First-principles data

1. rutile-phase TiO2 containing 4 Al in place of Ti and 2 vacant O sites per 12 formula units, lowest arrangement found, stress-free: DFT (LDA) (remark: not checked against measurements) energy relative to 0.667 rutile TiO2 + 0.167 corundum Al2O3 287.9 meV per formula unit